CsH3F4 (#161)
functional: HSE06
computed band gap: 9.6 eV

Rb3Gd2O5 (#10)
functional: r²SCAN
computed band gap: 2.2 eV

KZnP (#194)
functional: DD-RSH-CAM with spin-orbit coupling
computed band gap: 1.9 eV

LiNi3B2 (#74)
functional: r²SCAN
computed band gap: 0.0 eV

Li2BeZnSb2 (I-42d)
functional: r²SCAN
computed band gap: 1.1 eV

HoAu3 (#59)
functional: PBE
remark: 4f levels left out
computed band gap: 0.0 eV

CdVF4 (#14)
functional: HSE06
computed band gap: 1.4 eV

KTiPSe5 (#12)
functional: HSE06
computed band gap: 1.6 eV

LiV2F6 (#163)
functional: r2SCAN+rVV10
computed band gap: 0.0 eV

VO (#194)
functional: r2SCAN+U+rVV10
computed band gap: 2.5 eV

zincblende GeSi
functional: DD-RSH-CAM with spin-orbit coupling
computed band gap: 0.9 eV
experimental value: Si0.5Ge0.5 (alloy, amorphous): optical gap = 1.43 eV (film, hydrogenated a-Si,Ge:H, about 50 at.% Ge, magnetron sputtered, Tauc plot)

Ca2Ni3O8 (#166)
functional: r2SCAN+rVV10
computed band gap: 0.7 eV

NbBeC (#187)
functional: r²SCAN
computed band gap: 0.0 eV

TlCuAu2S2 (#64)
functional: HSE06
computed band gap: 2.2 eV

quartz-type GaAsO4
functional: PBE
computed band gap: 3.2 eV

NaBeP (#187)
functional: r2SCAN+rVV10
computed band gap: 1.0 eV

SrPtZn2 (#63)
functional: r²SCAN
computed band gap: 0.0 eV

Cs3SnF5 (#8)
functional: r2SCAN+rVV10
computed band gap: 4.2 eV

CsMg2Zn2P3 (#123)
functional: HSE06
computed band gap: 0.4 eV

SrHgSe2 (#62)
functional: r2SCAN+rVV10
computed band gap: 1.9 eV

perovskite BaZrS3 (Pnma), start: r²SCAN
functional: GW (G0W0@r2SCAN)
computed band gap: 2.1 eV
experimental value: band gap = 1.73 eV (perovskite, direct, UV-Vis and photoluminescence)

Bi2MgI2 (#166)
functional: r2SCAN+rVV10
computed band gap: 0.8 eV

WPt3 (#139)
functional: r²SCAN
computed band gap: 0.0 eV

Si (P2/m)
functional: r²SCAN
computed band gap: 0.7 eV
experimental value: Si (Fd-3m): band gap = 1.11 eV (300 K)